First-principles data

DFT-r2SCAN run on monoclinic NiCuGa (Cm, #8) finished: interband ε2 (3 eV) = 11, interband ε2 (5 eV) = 10
DFT-r2SCAN run on cubic CaYAuZn (F-43m, #216) finished: interband ε2 (0.5 eV) = 103, interband ε2 (0.75 eV) = 31, interband ε2 (1 eV) = 11, interband ε2 (1.25 eV) = 7.1, interband ε2 (1.5 eV) = 6.6, interband ε2 (2 eV) = 6.9
DFT-r2SCAN run on MgNi4Sb (F-43m) finished: interband ε2 (3 eV) = 12, interband ε2 (5 eV) = 9.2
DFT-r2SCAN run on trigonal Y2ZrIr3 (P-3m1, #164) finished: interband ε2 (0.5 eV) = 78, interband ε2 (0.75 eV) = 37, interband ε2 (1 eV) = 28, interband ε2 (1.25 eV) = 24, interband ε2 (1.5 eV) = 17, interband ε2 (2 eV) = 12
DFT-r2SCAN run on tetragonal YMnRuSi2 (I-4m2, #119) finished: interband ε2 (0.5 eV) = 17, interband ε2 (0.75 eV) = 20, interband ε2 (1 eV) = 21, interband ε2 (1.25 eV) = 30, interband ε2 (1.5 eV) = 24, interband ε2 (2 eV) = 21
DFT-r2SCAN run on orthorhombic Nb3Mo2Ir (Cmmm, #65) finished: interband ε2 (3 eV) = 19, interband ε2 (5 eV) = 18
DFT-r2SCAN run on Co2AlSi2 (P-3m1) finished: interband ε2 (3 eV) = 10, interband ε2 (5 eV) = 9.6
DFT-r2SCAN run on orthorhombic Pd2PtIn (Pmmn, #59) finished: interband ε2 (0.5 eV) = 77, interband ε2 (0.75 eV) = 43, interband ε2 (1 eV) = 33, interband ε2 (1.25 eV) = 30, interband ε2 (1.5 eV) = 29, interband ε2 (2 eV) = 18
DFT-r2SCAN run on orthorhombic ZrV3B4 (Pmm2, #25) finished: interband ε2 (3 eV) = 17, interband ε2 (5 eV) = 11
DFT-r2SCAN run on orthorhombic ScNiZn2 (Cmcm, #63) finished: interband ε2 (3 eV) = 12, interband ε2 (5 eV) = 6.4
DFT-r2SCAN run on orthorhombic HfPdGa2 (Cmcm, #63) finished: interband ε2 (3 eV) = 15, interband ε2 (5 eV) = 13
DFT-r2SCAN run on hexagonal HfPtAl (P-62c, #190) finished: interband ε2 (3 eV) = 13, interband ε2 (5 eV) = 10
DFT-r2SCAN run on tetragonal Hf3NbZn12 (P4/mmm, #123) finished: interband ε2 (0.5 eV) = 43, interband ε2 (0.75 eV) = 29, interband ε2 (1 eV) = 25, interband ε2 (1.25 eV) = 25, interband ε2 (1.5 eV) = 20, interband ε2 (2 eV) = 12
DFT-r2SCAN run on tetragonal Ag2Au8Sb (P4/mmm, #123) finished: interband ε2 (3 eV) = 6.7, interband ε2 (5 eV) = 4.7
DFT-r2SCAN run on YPdPtIn (P-3m1) finished: interband ε2 (0.5 eV) = 90, interband ε2 (0.75 eV) = 47, interband ε2 (1 eV) = 27, interband ε2 (1.25 eV) = 18, interband ε2 (1.5 eV) = 12, interband ε2 (2 eV) = 10
DFT-r2SCAN run on face-centered cubic Y finished: interband ε2 (3 eV) = 8.3, interband ε2 (5 eV) = 2.8
DFT-r2SCAN run on orthorhombic HfIrAl (Cmcm, #63) finished: interband ε2 (0.5 eV) = 54, interband ε2 (0.75 eV) = 57, interband ε2 (1 eV) = 28, interband ε2 (1.25 eV) = 15, interband ε2 (1.5 eV) = 15, interband ε2 (2 eV) = 15
DFT-r2SCAN run on SrAl3Ge (I4mm) finished: interband ε2 (0.5 eV) = 22, interband ε2 (0.75 eV) = 25, interband ε2 (1 eV) = 20, interband ε2 (1.25 eV) = 22, interband ε2 (1.5 eV) = 22, interband ε2 (2 eV) = 27
DFT-r2SCAN run on orthorhombic Ca2AuGeSi2 (Fmmm, #69) finished: interband ε2 (3 eV) = 13, interband ε2 (5 eV) = 6.5
DFT-r2SCAN run on tetragonal Pt7InAs2 (I4/mmm, #139) finished: interband ε2 (0.5 eV) = 37, interband ε2 (0.75 eV) = 47, interband ε2 (1 eV) = 46, interband ε2 (1.25 eV) = 36, interband ε2 (1.5 eV) = 29, interband ε2 (2 eV) = 23
DFT-r2SCAN run on tetragonal MnNi6Ir (P4/mmm, #123) finished: interband ε2 (0.5 eV) = 57, interband ε2 (0.75 eV) = 43, interband ε2 (1 eV) = 55, interband ε2 (1.25 eV) = 45, interband ε2 (1.5 eV) = 38, interband ε2 (2 eV) = 26
DFT-r2SCAN run on cubic MgNi4Rh (F-43m, #216) finished: interband ε2 (3 eV) = 17, interband ε2 (5 eV) = 5.2
DFT-r2SCAN run on monoclinic Sc5Pt2Ga5 (C2/m, #12) finished: interband ε2 (3 eV) = 14, interband ε2 (5 eV) = 10
r2SCAN+rVV10 run on monoclinic Sb2AsSe (Cm, #8) finished: interband ε2 (3 eV) = 19, interband ε2 (5 eV) = 5.9
DFT-r2SCAN run on orthorhombic LaNiCuAl5 (Imm2, #44) finished: interband ε2 (0.5 eV) = 31, interband ε2 (0.75 eV) = 22, interband ε2 (1 eV) = 23, interband ε2 (1.25 eV) = 23, interband ε2 (1.5 eV) = 28, interband ε2 (2 eV) = 31
r2SCAN+rVV10 run on rhombohedral Ba2Ag2Br (R-3m, #166) finished: interband ε2 (3 eV) = 2.9, interband ε2 (5 eV) = 2.8
DFT-r2SCAN run on orthorhombic ordered Pd2Sb0.5As0.5 (Cmc2_1, #36) finished: interband ε2 (0.5 eV) = 66, interband ε2 (0.75 eV) = 51, interband ε2 (1 eV) = 50, interband ε2 (1.25 eV) = 39, interband ε2 (1.5 eV) = 30, interband ε2 (2 eV) = 19
DFT-r2SCAN run on Ca2Pd4Ga5 (Fmmm) finished: interband ε2 (0.5 eV) = 83, interband ε2 (0.75 eV) = 51, interband ε2 (1 eV) = 28, interband ε2 (1.25 eV) = 19, interband ε2 (1.5 eV) = 14, interband ε2 (2 eV) = 12
DFT-r2SCAN run on hexagonal YPd2 (P6/mmm, #191) finished: interband ε2 (0.5 eV) = 8.8, interband ε2 (0.75 eV) = 12, interband ε2 (1 eV) = 14, interband ε2 (1.25 eV) = 15, interband ε2 (1.5 eV) = 17, interband ε2 (2 eV) = 24
DFT-r2SCAN run on orthorhombic In5Ga (Cmmm, #65) finished: interband ε2 (3 eV) = 4.6, interband ε2 (5 eV) = 0.98
DFT-r2SCAN run on tetragonal Sr2Zn3Ga4Sn (P-4m2, #115) finished: interband ε2 (3 eV) = 20, interband ε2 (5 eV) = 5.3
DFT-r2SCAN run on hexagonal ordered Hf0.75Ti0.25 (P6_3/mmc, #194) finished: interband ε2 (3 eV) = 18, interband ε2 (5 eV) = 8.4